Simulation summary

Compound  Space group  System  Method  Remark  Result
gaseous Ni(CO)2(NH3)  -  name: amminedicarbonylnickel  binary-encounter-Bethe (BEB) theory on G0W0 levels//ωB97X-D3(BJ)  not checked against measurements  total ionization cross section at an incident electron energy of 8 eV 0.212 Å²; total ionization cross section at an incident electron energy of 10 eV 0.885 Å²; total ionization cross section at an incident electron energy of 12 eV 1.51 Å²; total ionization cross section at an incident electron energy of 15 eV 2.41 Å²; total ionization cross section at an incident electron energy of 20 eV 4.87 Å²; total ionization cross section at an incident electron energy of 30 eV 8.88 Å²
bare Pt(111) substrate  -  ordered monolayer of the phosphonic acid C11H25O4P (R-PO(OH)2 → RPO3H* + ½ H2, R = 11-hydroxyundecyl), Γ = 3.75 molecules nm⁻², 1/cell  rev-vdW-DF2  -  total number of gauche linkages in the tails 0 per cell; mean molecule–substrate bond count 2 per molecule; average length of the bonds between the molecule's oxygen and surface platinum 2.17 Å
Ta(NtBu)(NEt2)3 adsorbed on bare Pd(111)  -  intact molecule, surface coverage 0.61 nm^-2  r2SCAN+rVV10  -  surface deformation energy 0.23 eV; distortion energy of the adsorbate, E_dist,ads 3.65 eV; interaction energy (E_int) of the distorted fragments, adsorbate and surface -6.96 eV; ΔEc,nl on adsorption (nonlocal dispersion term) -1.87 eV
gallium zinc oxide (amorphous, 2 Ga per 1 Zn)  -  O atom (bonded to 2 Ga and 1 Zn; 3.52 Å from the defect) at an O vacancy (charge +2; the missing O was bonded to 2 Ga and 1 Zn; nearest metals Ga at 2.0 Å, Ga at 2.3 Å, Zn at 2.5 Å, Ga at 3.1 Å and Ga at 3.4 Å)  DFT (r2SCAN)  such values missed their lab check; a learned potential made the glass; includes a lasting rearrangement of the glass  ¹⁷O quadrupolar coupling constant C_Q 4.64 MHz; quadrupolar asymmetry parameter ηQ 0.19
adsorbate-free Al(111)  -  W atom (in Cl3W; bonded to 3 Cl, and to 6 Al of the surface) of the adsorbed product of the step WCl4* → WCl3* + Cl* (earlier: WCl5 dissociates at its bond to Cl), areal coverage of 0.91 per square nanometer  RPBE ΔSCF on r2SCAN+rVV10 geometries  its lab check passed, but had no case like this; its calibration, in a metal, may not carry over; the product may have lower forms; less sure for a transition metal in a compound  W 4f7/2 binding energy (referenced to the Fermi level, calibrated to one measured line) 30.79 eV
SiI2 adsorbed on the Si-terminated HfSi(210) surface (b < c < a)  -  -  rev-vdW-DF2  -  closest I(ads)–Hf(surf) contact 2.95 Å; shortest Si-Si bond length at the adsorbate/surface interface 2.38 Å; closest Si(ads)–Hf(surf) contact 2.62 Å; longest I–Si bond in the adsorbed species 2.77 Å
wurtzite aluminum nitride  -  titanium substitutional on aluminum, charge -1, spin 1, about C3v symmetry, nucleus: Al with 4 N at 1.83 to 1.90 Å, 3.15 Å from the atom with the most spin, mean of 6 alike  PBEsol on HSE06 geometries  the isotropic part lacks core polarization  isotropic hyperfine parameter a for ²⁷Al 8.87 MHz; b(²⁷Al) = (A∥ − A_iso)/2 0.57 MHz
TiC (titanium monocarbide)  #225  vacancy-assisted yttrium migration, substitutional on the Ti site, paired with V_Ti  DFT (r2SCAN)  not checked against measurements; an upper bound; a lower path may be missing; activation energies built on it missed their lab check  migration energy for three-dimensional diffusion 5.52 eV; highest saddle-point energy for solute jumps, relative to the most stable solute–vacancy pair 5.44 eV